Simulation summary

## InGaZnO4 in a low-density amorphous state at 5.53 g/cm³, In atom (bonded to 5 O; to 6 O without the defect; 2.74 Å from the defect) at interstitial H (charge -1; as H on metal; nearest metals In at 1.7 Å, Zn at 2.7 Å, In at 2.7 Å, Zn at 3.9 Å and Ga at 3.9 Å)
LAK on r2SCAN geometries results
remark: such values missed their lab check, which had only other elements; a learned potential made the glass; usually not the lowest form at this charge; includes a lasting rearrangement of the glass; the sign means little, as η is near 1
¹¹⁵In NQCC (C_Q): -196 MHz